DFT results

Rb2Cu2TiS4 in #132, biaxially strained by +0.5% in the (001) plane | DFT-r2SCAN | directionally averaged hole effective mass (harmonic mean): 1.078 mₑ | strain energy E_s: 0.222 meV atom⁻¹ | mean in-plane stress σ_∥ (positive = tensile): 0.409 GPa
Mg2Hg5S5Se2 in Cm | DFT-r2SCAN | directionally averaged hole effective mass (harmonic mean): 0.183 mₑ | median ħω of optical transitions: 3.675 eV
high tridymite (SiO2) | DFT-HSE06 (remark: doubtful) | directionally averaged hole effective mass (harmonic mean): 1.410 mₑ
Pb2CaB6O12 in #148 | WC | directionally averaged hole effective mass (harmonic mean): 1.737 mₑ
Al7P6Sb in Cm, at 2 GPa | MS2 | directionally averaged hole effective mass (harmonic mean): 0.367 mₑ
Al2Si2O7 in P21/m | EV93 | directionally averaged hole effective mass (harmonic mean): 2.064 mₑ
Ge2Si3 in Imma, -1% biaxial strain in the (010) plane | DFT-r2SCAN | directionally averaged hole effective mass (harmonic mean): 0.174 mₑ | strain energy E_s: 2.860 meV atom⁻¹ | mean in-plane stress σ_∥ (positive = tensile): -2.099 GPa
SrZnGe2O6 in #148 | mTASK (remark: doubtful) | directionally averaged hole effective mass (harmonic mean): 2.303 mₑ
PbGeO3 in #59 | SCAN (remark: doubtful) | directionally averaged hole effective mass (harmonic mean): 1.127 mₑ
Mg2ZrTiO6 in P4/mmm | DFT-HSE06 (remark: doubtful) | directionally averaged hole effective mass (harmonic mean): 1.556 mₑ
YAgTeSe in #10 | SCAN+rVV10 | directionally averaged hole effective mass (harmonic mean): 0.223 mₑ
Li8TiSnO8 in #38 | DFT-r2SCAN (remark: doubtful) | directionally averaged hole effective mass (harmonic mean): 2.174 mₑ
Sr2SiGeH12 in #166, biaxially strained by -1.2% in the (0001) plane | DFT-PBEsol (remark: doubtful) | directionally averaged hole effective mass (harmonic mean): 0.634 mₑ
K2LiAgPbO4 in #8 | DFT-PBEsol (remark: doubtful: the gap is so narrow that the bands may be inverted) | directionally averaged hole effective mass (harmonic mean): 4.487 mₑ
C8H8Cl4 in #14 | rVV10 | directionally averaged hole effective mass (harmonic mean): 1.750 mₑ
Ti2RuNiAs2 in #122 | BLYP | directionally averaged hole effective mass (harmonic mean): 0.635 mₑ